Calculations on Hf$_{5}$In$_{3}$ (P4/mmm, no. 123) with PBEsol yield a bulk modulus B$_{0}$ of 102 GPa.

Calculations on ordered Sn$_{0.25}$Ge$_{0.75}$S$_{0.25}$Te$_{0.75}$ (Pm, no. 6) with r²SCAN yield a bulk modulus B$_{0}$ of 32 GPa.

Calculations on ordered Cd$_{0.8}$Zn$_{0.2}$Se$_{0.1}$S$_{0.7}$Te$_{0.2}$ (C2, no. 5) with SevenNet-0 (machine-learned potential) yield a bulk modulus B$_{0}$ of 48 GPa.

Calculations on AlGaS$_{2}$Se (Cc, no. 9) with r²SCAN yield a bulk modulus B$_{0}$ of 33 GPa.

With PBEsol, we obtain for Ba2PbF6 (Immm) a bulk modulus B$_{0}$ of 67 GPa.

Calculations on cesium hexafluorostannate (Fm$\bar{3}$m, no. 225) with PBEsol yield a bulk modulus B$_{0}$ of 14 GPa.

With PBEsol, we obtain for KAlTe$_{2}$ (C2/c, no. 15) a bulk modulus B$_{0}$ of 14 GPa.

With PBEsol, we obtain for TaNbCrRu (P4mm) a bulk modulus B$_{0}$ of 252 GPa.

With HSE06, we obtain for Ti2TaP (Cmcm) a bulk modulus B$_{0}$ of 191 GPa.

Calculations on Ni$_{3}$Te$_{2}$Se$_{4}$ (C2/m, no. 12) with SevenNet-l3i5 (machine-learned potential) yield a bulk modulus B$_{0}$ of 88 GPa.

With MACE-MPA-0 (machine-learned potential), we obtain for HfNbPt2Ge2 (Pmn21) a bulk modulus B$_{0}$ of 205 GPa.

With PBEsol, we obtain for NbZnGa (P4/nmm, no. 129) a bulk modulus B$_{0}$ of 150 GPa.

With r²SCAN, we obtain for Ca$_{4}$MgTe$_{4}$S (Immm, no. 71) a bulk modulus B$_{0}$ of 44 GPa.

Calculations on CsCl-type rhodium aluminide with SOGGA yield a bulk modulus B$_{0}$ of 218 GPa.

Calculations on LaYPt$_{2}$ (Amm2, no. 38) with PET-OMAD-S (machine-learned potential) yield a bulk modulus B$_{0}$ of 92 GPa.

With PET-OMat-S+D3(BJ) (machine-learned potential), we obtain for Ca$_{2}$SCl$_{2}$ (R$\bar{3}$m, no. 166) a bulk modulus B$_{0}$ of 27 GPa.